First-principles data

RbBr3 (I4/mcm); r2SCAN; magnetic moment per atom 0.0 μ_B/atom
Ti$_3$MoAs$_2$ (titanium molybdenum arsenide) (P2$_1$/m, #11); r2SCAN; magnetic moment per atom 0.0 μ_B/atom